Computed values

## Bi₃Ag in #166
r2SCAN+rVV10 results
bulk modulus: 61 GPa

## MoNbSe₄ in #8
optB86b-vdW results
density: 6.69 g/cm³
energy above competing phases: 8 meV/atom
states at Fermi level: 0.46 per eV per atom

## Er₂GeO₅ in #14
HSE06 hybrid DFT results
remark: 4f levels left out
calculated band gap: 5.6 eV

## UBa₂As₃ in #12
r2SCAN meta-GGA results
shear modulus: 28 GPa
Young's modulus: 71 GPa

## BaGeSi₃O₉ in #188
Boltzmann equation in r2SCAN results
share of the lattice thermal conductivity that is tunnelling between modes at 300 K by the Boltzmann equation in r2SCAN: 11.00 %
ratio of the best direction's lattice thermal conductivity to the worst's at 300 K by the Boltzmann equation in r2SCAN: 2.11
lattice thermal conductivity in its worst direction at 300 K by the Boltzmann equation in r2SCAN: 3.18 W/(m K)
mean width of the phonons, as a share of their frequency, in r2SCAN at 300 K: 1.5 %
mean lattice thermal conductivity at 300 K by the Boltzmann equation in r2SCAN: 4.36 W/(m K)

## half-Heusler BiNiEr
r2SCAN+rVV10 results
lattice thermal conductivity in its best direction at 300 K by the Boltzmann equation in r2SCAN: 12.91 W/(m K)

## ZnGeAsP(0 1 0) slab in #24
r2SCAN meta-GGA results
surface energy: 0.9 J/m²

## AlV₂B₆ in #191
DFT (PBEsol) results
bulk modulus: 266 GPa